DFT results

| Compound | System | Theory | Remark | net Bader charge of the tungsten atom in the ground state [e] |
|---|---|---|---|---|
| pristine (-111) facet of m-HfO2 | W atom (in F4W; bonded to 4 F, and to 2 O of the surface) of the adsorbed product of the step WF5* → WF4* + F* (earlier: WF6 dissociates at its bond to F), θ = 0.76 nm⁻² | r2SCAN on r2SCAN+rVV10 geometries | the product may have lower forms | 3.14 |